Formula; Symmetry; Theory; Result
YSi4B18C; #12; r²SCAN; "zz component of the Y electric-field-gradient tensor in its principal axis system 5.92 ×10²¹ V/m²; η_Q(Y) 0.41; zz component of the C electric-field-gradient tensor in its principal axis system 1.60 ×10²¹ V/m²; η_Q(C) 0.02"
PdCs2TeS; #44; r2SCAN+rVV10; "zz component of the S electric-field-gradient tensor in its principal axis system -8.77 ×10²¹ V/m²; η_Q(S) 0.23; magnitude of the S quadrupole coupling constant 14.7 MHz; highest ν_NQR(S) 7.42 MHz"
CsRbAgCl4 (cesium rubidium silver chloride); #63; r2SCAN+rVV10; "zz component of the Cs electric-field-gradient tensor in its principal axis system -0.21 ×10²¹ V/m²; η_Q(Cs) 0.04; magnitude of the Cs quadrupole coupling constant 0.017 MHz; highest ν_NQR(Cs) 0.004 MHz; zz component of the Rb electric-field-gradient tensor in its principal axis system -0.45 ×10²¹ V/m²; η_Q(Rb) 0.04"
MnNi14Ge (manganese nickel germanide); #123; r²SCAN; "zz component of the Mn electric-field-gradient tensor in its principal axis system -0.86 ×10²¹ V/m²; η_Q(Mn) 0.00; magnitude of the Mn quadrupole coupling constant 6.89 MHz; highest ν_NQR(Mn) 2.07 MHz"
intermetallic NbRh4Ga5; #123; r²SCAN; "zz component of the Nb electric-field-gradient tensor in its principal axis system 6.42 ×10²¹ V/m²; η_Q(Nb) 0.00; magnitude of the Nb quadrupole coupling constant 49.7 MHz; highest ν_NQR(Nb) 8.28 MHz"
GaFe2YSr2O7; #9; r2SCAN+U; "zz component of the Y electric-field-gradient tensor in its principal axis system -7.48 ×10²¹ V/m²; η_Q(Y) 0.46; zz component of the Ga electric-field-gradient tensor in its principal axis system -7.89 ×10²¹ V/m²; η_Q(Ga) 0.13; magnitude of the Ga quadrupole coupling constant 32.6 MHz; highest ν_NQR(Ga) 16.4 MHz"
Yb2Co2SiC; Immm; r²SCAN; "zz component of the Co electric-field-gradient tensor in its principal axis system 5.23 ×10²¹ V/m²; η_Q(Co) 0.75; magnitude of the Co quadrupole coupling constant 53.2 MHz; highest ν_NQR(Co) 10.7 MHz; zz component of the Si electric-field-gradient tensor in its principal axis system -6.04 ×10²¹ V/m²; η_Q(Si) 0.86"
cementite (iron carbide); -; r²SCAN; "zz component of the C electric-field-gradient tensor in its principal axis system -0.86 ×10²¹ V/m²; η_Q(C) 0.51"
Na4OIBr; #107; r²SCAN; "zz component of the O electric-field-gradient tensor in its principal axis system 0.21 ×10²¹ V/m²; η_Q(O) 0.00; magnitude of the O quadrupole coupling constant 0.128 MHz; highest ν_NQR(O) 0.038 MHz; zz component of the I electric-field-gradient tensor in its principal axis system 0.64 ×10²¹ V/m²; η_Q(I) 0.00"
BiCo2GaS6 (bismuth cobalt gallium sulfide); #11; r²SCAN; "zz component of the Bi electric-field-gradient tensor in its principal axis system 36.3 ×10²¹ V/m²; η_Q(Bi) 1; magnitude of the Bi quadrupole coupling constant 371 MHz; highest ν_NQR(Bi) 56.5 MHz; zz component of the Ga electric-field-gradient tensor in its principal axis system -5.56 ×10²¹ V/m²; η_Q(Ga) 0.64"
Ag2CuF4 (silver copper fluoride); #65; r2SCAN+U; "zz component of the Ag electric-field-gradient tensor in its principal axis system 8.40 ×10²¹ V/m²; η_Q(Ag) 0.65; zz component of the Cu electric-field-gradient tensor in its principal axis system -17.9 ×10²¹ V/m²; η_Q(Cu) 0.27; magnitude of the Cu quadrupole coupling constant 95.0 MHz; highest ν_NQR(Cu) 48.0 MHz"
La2CoRuO8 (lanthanum cobalt ruthenium oxide); #2; r2SCAN+U; "zz component of the La electric-field-gradient tensor in its principal axis system -13.5 ×10²¹ V/m²; η_Q(La) 0.16; magnitude of the La quadrupole coupling constant 67.4 MHz; highest ν_NQR(La) 14.4 MHz; zz component of the Co electric-field-gradient tensor in its principal axis system 7.68 ×10²¹ V/m²; η_Q(Co) 0.87"
intermetallic Fe2Al; #63; r²SCAN; "zz component of the Al electric-field-gradient tensor in its principal axis system 0.37 ×10²¹ V/m²; η_Q(Al) 0.67; magnitude of the Al quadrupole coupling constant 1.32 MHz; highest ν_NQR(Al) 0.368 MHz"
Cu3As4O6F6; #197; r2SCAN+U; "zz component of the Cu electric-field-gradient tensor in its principal axis system 24.6 ×10²¹ V/m²; η_Q(Cu) 0.24; magnitude of the Cu quadrupole coupling constant 131 MHz; highest ν_NQR(Cu) 66.2 MHz; zz component of the As electric-field-gradient tensor in its principal axis system -28.3 ×10²¹ V/m²; η_Q(As) 0.00"
CaPt4Ge12 (calcium platinum germanide); #204; r²SCAN; "zz component of the Ca electric-field-gradient tensor in its principal axis system 0.00 ×10²¹ V/m²; zz component of the Ge electric-field-gradient tensor in its principal axis system 3.98 ×10²¹ V/m²; η_Q(Ge) 0.61; magnitude of the Ge quadrupole coupling constant 18.9 MHz; highest ν_NQR(Ge) 3.05 MHz"
intermetallic La2RuCu2; #12; r²SCAN; "zz component of the Ru electric-field-gradient tensor in its principal axis system -10.6 ×10²¹ V/m²; η_Q(Ru) 0.63; magnitude of the Ru quadrupole coupling constant 118 MHz; highest ν_NQR(Ru) 33.1 MHz"
URh2B2C; I4/mmm; r²SCAN; "zz component of the Rh electric-field-gradient tensor in its principal axis system 16.0 ×10²¹ V/m²; η_Q(Rh) 0.04; zz component of the B electric-field-gradient tensor in its principal axis system -1.28 ×10²¹ V/m²; η_Q(B) 0.02; magnitude of the B quadrupole coupling constant 1.25 MHz; highest ν_NQR(B) 0.626 MHz"
intermetallic TaNi4Al5; #123; r²SCAN; "zz component of the Ta electric-field-gradient tensor in its principal axis system 17.4 ×10²¹ V/m²; η_Q(Ta) 0.00; magnitude of the Ta quadrupole coupling constant 1332 MHz; highest ν_NQR(Ta) 285 MHz"
Cu2MgCr4S8 (copper magnesium chromium sulfide); #166; r²SCAN; "zz component of the Cu electric-field-gradient tensor in its principal axis system -1.83 ×10²¹ V/m²; η_Q(Cu) 0.00; magnitude of the Cu quadrupole coupling constant 9.76 MHz; highest ν_NQR(Cu) 4.88 MHz; zz component of the Mg electric-field-gradient tensor in its principal axis system -1.49 ×10²¹ V/m²; η_Q(Mg) 0.00"
Li4MnSn2Se7 (lithium manganese tin selenide); #9; r2SCAN+rVV10; "zz component of the Mn electric-field-gradient tensor in its principal axis system 0.88 ×10²¹ V/m²; η_Q(Mn) 0.81; magnitude of the Mn quadrupole coupling constant 7.04 MHz; highest ν_NQR(Mn) 1.92 MHz"
NiRh3B3 (nickel rhodium boride); #148; r²SCAN; "zz component of the Ni electric-field-gradient tensor in its principal axis system -3.08 ×10²¹ V/m²; η_Q(Ni) 0.00; magnitude of the Ni quadrupole coupling constant 12.0 MHz; highest ν_NQR(Ni) 6.02 MHz; zz component of the Rh electric-field-gradient tensor in its principal axis system -2.98 ×10²¹ V/m²; η_Q(Rh) 0.97"
intermetallic Ti3CoNi2; #123; r²SCAN; "zz component of the Co electric-field-gradient tensor in its principal axis system -0.27 ×10²¹ V/m²; η_Q(Co) 0.00; magnitude of the Co quadrupole coupling constant 2.73 MHz; highest ν_NQR(Co) 0.584 MHz; zz component of the Ni electric-field-gradient tensor in its principal axis system -0.62 ×10²¹ V/m²; η_Q(Ni) 0.00"
BaCu3As2 (barium copper arsenide); #12; r²SCAN; "zz component of the Ba electric-field-gradient tensor in its principal axis system -4.76 ×10²¹ V/m²; η_Q(Ba) 0.30; magnitude of the Ba quadrupole coupling constant 27.1 MHz; highest ν_NQR(Ba) 13.8 MHz"
intermetallic LaNiOs; #74; r²SCAN; "zz component of the La electric-field-gradient tensor in its principal axis system -6.40 ×10²¹ V/m²; η_Q(La) 0.76; magnitude of the La quadrupole coupling constant 31.9 MHz; highest ν_NQR(La) 6.41 MHz; zz component of the Ni electric-field-gradient tensor in its principal axis system -4.06 ×10²¹ V/m²; η_Q(Ni) 0.39"